crystal  system  method  remark  result
a free-standing (001) film of 6 cation layers cut from monoclinic (P21/c) HfO2  bare  HSE06 on r²SCAN+rVV10 geometries  not checked against measurements; the k-mesh can miss a band edge  ionisation energy (mean of both faces) 8.11 eV; electron affinity (mean of both faces) 2.85 eV; calculated band gap (counting any surface states) 5.26 eV
freestanding (100)-oriented cubic fluorite CeO2 (Fm-3m) film 6 cation layers thick  with 1 H2O taken up on each face per 29 Å² cell  one-shot HSE06 on r²SCAN+rVV10 orbitals and geometries  not checked against measurements; sensitive to the arrangement of H; the k-mesh can miss a band edge  ionisation energy (mean of both faces) 7.15 eV
a free-standing (111) film of 5 cation layers cut from cubic P-43m ZrO2  at -3% biaxial strain, bare, held to its symmetry  r²SCAN+rVV10  not checked against measurements; keeps its phase only while its symmetry is held; the k-mesh can miss a band edge  ionisation energy (polarization's positive face) 6.96 eV; ionisation energy (polarization's negative face) 7.45 eV; electron affinity (polarization's positive face) 2.74 eV; electron affinity (polarization's negative face) 3.24 eV; calculated band gap (counting any surface states) 4.22 eV
free-standing (110) slab of polar orthorhombic (Pca21) Hf0.5Zr0.5O2 with 8 cation layers  polar axis c, Hf and Zr in alternate planes, with 1 HF taken up on each face per 37 Å² cell  HSE06 on r²SCAN+rVV10 geometries  not checked against measurements; sensitive to the arrangement of H; the k-mesh can miss a band edge  ionisation energy (mean of both faces) 8.23 eV; electron affinity (mean of both faces) 2.59 eV; calculated band gap (counting any surface states) 5.64 eV
free-standing rs-ZnO(100) (bulk space group Fm-3m, thickness of 12 cation layers)  bare  r²SCAN+rVV10  the same calculation in HSE06 missed its lab check; the k-mesh can miss a band edge  ionisation energy (from the bulk band edge, mean of both faces) 5.30 eV
free-standing rs-MgO(110) (bulk space group Fm-3m, thickness of 7 cation layers)  bare  r²SCAN+rVV10  the same calculation in HSE06 missed its lab check; the k-mesh can miss a band edge  ionisation energy (from the bulk band edge, mean of both faces) 5.90 eV
free-standing (0001) film of 8 cation layers cut from layered hexagonal (P63/mmc) GaN  indexed on a 3.3 × 3.3 × 4.7 Å cell, bare  r²SCAN+rVV10  not checked against measurements; the k-mesh can miss a band edge  ionisation energy (mean of both faces) 5.30 eV; electron affinity (mean of both faces) 3.23 eV; calculated band gap (counting any surface states) 2.07 eV
unsupported ultrathin film of alpha-phase Al2O3 (corundum, R-3c) consisting of 8 cation layers parallel to (01-12)  indexed on a 4.8 × 4.8 × 13.0 Å cell, with 1 × (O added as a peroxide) on each face per 24 Å² cell  one-shot HSE06 on r²SCAN+rVV10 orbitals and geometries  this method missed its lab check; the k-mesh can miss a band edge  ionisation energy (from the bulk band edge, mean of both faces) 9.57 eV